DFT results

Ta3WSe2 [P4mm] by r2SCAN meta-GGA → formation energy per atom -0.4 eV per atom
orthorhombic Li<sub>3</sub>CdZn<sub>2</sub>In<sub>3</sub>As<sub>3</sub>P<sub>3</sub> [Pmm2] by DD-r2SCANH with spin-orbit coupling → DD-r2SCANH minimum direct gap minus fundamental gap 0.00 eV